First-principles data

r2SCAN predicts that Zr2Ag3Al2 (Cmmm) has a L* (CIELAB colour) of 80, a color coordinate a* of 0.00, a CIELAB b* (+ yellow, − blue) of 3 and a CIELAB chroma C* of 3.